## MnNiAlSn [F-43m, No. 216]
PET-OMat-S (machine-learned potential) results
formation energy from the elements: 0.12 eV atom⁻¹

## ScGaN2 [P3m1, No. 156], under biaxial strain of +2% in the (11-20) plane
GW (G0W0 from PBE) results
computed band gap: 2.79 eV

## TaW2N3 [P-62c, No. 190], under biaxial strain of +1.2% in the (0001) plane
DFT-PBE results
ε_zz (z normal to the (0001) plane): -0.675 %

## Zn2MnAs2O9 [I4cm]
PBE+U results
formation energy from the elements: -1.62 eV atom⁻¹

## LiMnAsO4 [I-4, No. 82], under uniaxial strain of +1.6% in the [001] direction
DFT-PBE results
maximum spin magnetic moment on a single atom: 4.422 Bohr magnetons
ΔE vs. the undeformed cell: 0.241 meV/atom
longitudinal stress in uniaxial tension (+) or compression (−): 0.391 GPa

## Al2InGaTeSe3, 2D sheet, in-plane ε_xx = ε_yy = +1%
DFT (LDA) results
computed band gap: 1.83 eV

## H2CoO2 [P-3m1], -1.6% biaxial strain in the (0001) plane
rev-vdW-DF2 results
V/N: 7.6 Å^3/atom

## elpasolite Na2LiAlH6, under uniaxial strain of +1% in the [110] direction
PET-OMAD-S (machine-learned potential) results
ΔE vs. the undeformed cell: 0.212 meV/atom
longitudinal stress in uniaxial tension (+) or compression (−): 0.699 GPa

## GeSe, sheet
LAK results
remark: doubtful
electron affinity (EA): 3.62 eV

## Li2GeWO6 [P4/m, No. 83]
DFT-r2SCAN results
conduction-band effective mass: 0.40 mₑ

## Na2KS3 [Amm2], +2.25% uniaxial strain along [100]
DFT-PBE results
conduction-band effective mass: 0.53 mₑ

## cubic perovskite CsSrF3
LDA (VWN) results
computed E_g (direct): 6.114 eV